Q: What does optB88-vdW//rev-vdW-DF2 give for the reaction CH3N(C)CH2C(CH)O* → CH3N(C)CH2CO* + CH* on Ni(111) (remark: not checked against measurements)?
A: The reaction energy (each species adsorbed separately) is 0.00 eV.